Computed values

* ordered In₀.₇₅Ga₀.₂₅Bi (P4̄3m): LDA density 7.365 g cm⁻³, mean nearest-neighbor separation 2.791 Å, lattice parameter a 6.556 Å, average distance from the Bi site to its 4 nearest neighbors 2.840 Å
* BaGeMoO₆ (P312): PBE density 4.956 g cm⁻³, mean nearest-neighbor separation 2.018 Å, lattice parameter a 5.193 Å, cell length c 5.765 Å, average distance from the Ba site to its 6 nearest neighbors 2.733 Å
* L12 PdCu3 (Pm-3m), -4.5% biaxial strain in the (001) plane: PBEsol density 10.45 g cm⁻³, mean nearest-neighbor separation 2.469 Å, shortest Pd–neighbor distance in the first coordination shell 2.469 Å, longest Pd bond length in the first coordination shell 2.607 Å, (001) out-of-plane strain 5.946 %
* AlB2-type scandium diboride: r²SCAN density 3.649 g cm⁻³, mean nearest-neighbor separation 2.056 Å, lattice parameter a 3.146 Å, cell length c 3.534 Å, average distance from the Sc site to its 12 nearest neighbors 2.534 Å; vs measured: density 3.642 g/cm³ (AlB2 type), a = 3.148 Å (AlB2 type, X-ray powder diffraction)
* AlTaO₄ (aluminum orthotantalate) (Cmc2₁): PBEsol density 6.342 g cm⁻³, mean nearest-neighbor separation 1.841 Å, lattice parameter a 3.624 Å, cell parameter along the b axis 15.95 Å, cell length c 4.927 Å, average distance from the Al site to its 7 nearest neighbors 2.216 Å; vs measured: AlTaO4 (alumotantite, Pbcn): density 7.47 g/cm³
* Ca₂ScNbO₆ (P4/mmm): r²SCAN density 4.037 g cm⁻³, mean nearest-neighbor separation 2.107 Å, lattice parameter a 4.004 Å, cell length c 8.059 Å, average distance from the Ca site to its 12 nearest neighbors 2.852 Å
* BaSrAs (I4/mmm): PBE density 4.634 g cm⁻³, mean nearest-neighbor separation 3.224 Å, lattice parameter a 4.956 Å, cell length c 17.50 Å, average first-shell bond length around the Sr site 3.107 Å
* TaWCrC (P-3m1): LDA density 14.17 g cm⁻³, mean nearest-neighbor separation 2.251 Å, lattice parameter a 2.974 Å, cell length c 13.12 Å, average distance from the W site to its 3 nearest neighbors 2.120 Å
* Ga4AsP3 (P-43m), -1.2% uniaxial strain along [110]: PBE density 4.338 g cm⁻³, mean nearest-neighbor separation 2.392 Å, shortest As–neighbor distance in the first coordination shell 2.443 Å, longest As bond length in the first coordination shell 2.452 Å, average lateral strain 0.256 %
* Ta₂C₃ (Pnma): PBEsol density 12.37 g cm⁻³, mean nearest-neighbor separation 1.836 Å, lattice parameter a 9.301 Å, cell parameter along the b axis 3.085 Å, cell length c 7.447 Å, average first-shell bond length around the C site 2.115 Å
* FePt3B2 (Fmm2): PBE density 15.51 g cm⁻³, mean nearest-neighbor separation 2.321 Å, lattice parameter a 4.887 Å, cell parameter along the b axis 7.779 Å, cell length c 7.467 Å, average distance from the Pt site to its 15 nearest neighbors 2.734 Å
* AuHF₂ (P4/mmm): PBE density 6.234 g cm⁻³, mean nearest-neighbor separation 1.932 Å, lattice parameter a 4.256 Å, cell length c 3.471 Å, average distance from the Au site to its 2 nearest neighbors 1.735 Å